Simulation summary

| crystal | system | theory | remark | result |
|---|---|---|---|---|
| Si(100)-(2×1), with one H on each dimer atom | etch step (*O)2(*SiH)SiH + HCl(g) → (*O)(*SiH)SiHCl + *OH (HCl breaking the Si-O back bond; O inserted in two of its back bonds), 1.18 nm² cell | rev-vdW-DF2//r2SCAN+rVV10 | not checked against measurements | pre-reaction adsorption energy (negative = favorable) -0.29 eV; reaction energy from separated reactants to product -0.23 eV |
| α-cristobalite SiO2(101) surface with a single-silanol density of 4.9 nm⁻² | reaction O-SiMe2(NMe2)* + H2O2 → O-SiMe2(OOH)* + HNMe2 (co-reactant's ligand exchange; following O-H* + SiMe2(NMe2)2 → O-SiMe2(NMe2)* + HNMe2; the grafted Si is bonded to one O of the surface), surface supercell of 1.63 nm² | ωB97M-V//r2SCAN+rVV10 | not checked against measurements | adsorption energy prior to reaction, negative for binding -0.69 eV; reaction energy from separated reactants to separated products -0.32 eV; overall reaction energy at the best site found, separated reactants to separated products -0.40 eV; reaction energy ΔE, separated reactants → adsorbed products (before desorption) -1.23 eV; product desorption energy 0.90 eV |
| H/Ge(110) at a coverage of one H on every top-layer Ge atom | etch step (*Ge)(*GeH)2GeH + HBr(g) → (*Ge)(*GeH)2GeBr + H2(g) (HBr replacing H), in-plane cell area of 1.36 nm² | HSE06-D3(BJ)//r2SCAN+rVV10 with a ωB97M-V cluster correction | not checked against measurements | pre-reaction adsorption energy (negative = favorable) -0.15 eV; reaction energy from separated reactants to separated products -0.88 eV; energy of the adsorbed products relative to the separated reactants -0.30 eV |
| H-covered Si(001)-2×1 | reaction SiH3(g) + H* → SiH4(g) (abstraction by a radical) at a surface Ge atom next to Ge, 2.36 nm² cell | HSE06-D3(BJ)//r2SCAN+rVV10 | not checked against measurements | adsorption energy prior to reaction, negative for binding -0.34 eV; reaction energy from separated reactants to separated products -0.81 eV; reaction energy ΔE, separated reactants → adsorbed products (before desorption) -1.14 eV; product desorption energy 0.33 eV |